First-principles data

Task: estimate the a mean-field microkinetic model on r²SCAN+rVV10//rev-vdW-DF2 (worse than guessing on published processes) result for thermal atomic layer deposition of Ru on Ru(0001) from Ru(tmm)(CO)₃ and CH₃OH, with the metal precursor dosed first (doses: 10 Pa for 2 s then 100 Pa for 10 s, with 5 s purges, tmm: trimethylenemethane) (remark: this model missed its lab check; the model has no sink for the precursor's carbon, so any that stays limits growth; no growth of Ru, with solid C favoured; that may be false, as this functional puts deposition too far uphill; not yet steady).
Answer: net Ru growth per cycle (100 °C) 0.00 atoms/nm² and net Ru growth per cycle (300 °C) 0.0067 atoms/nm²

Task: estimate the a mean-field microkinetic model on optB88-vdW//rev-vdW-DF2 (worse than guessing on published processes) result for thermal ALD of RuSi with Ru₃(CO)₁₂ as the first precursor and Si₃H₈ as the co-reactant on the Ru/Si-terminated (110) face of CsCl-structured RuSi (doses: 10 Pa for 2 s then 100 Pa for 10 s, with 5 s purges) (remark: this model missed its lab check; growth from the precursor alone may be false; the model has no sink for the precursor's carbon, so any that stays limits growth; unlimited, CVD-like growth from an endless supply of gas, off the film's composition, with solid C favoured).
Answer: net Ru growth per cycle (200 °C) 650 atoms/nm², net Si growth per cycle (200 °C) 970 atoms/nm², net Ru growth per cycle (400 °C) 140000 atoms/nm² and net Si growth per cycle (400 °C) 210000 atoms/nm²